Computed values

r2SCAN+SOC run on ordered NbGa0.5Al1.5 (space group R-3m), at 3 GPa finished: volume per atom = 15 Å³/atom
r2SCAN meta-GGA run on ZnTiN2 (space group I-42d), strained +2.25% in shear between [001] and [100] finished: static dielectric constant κ = 15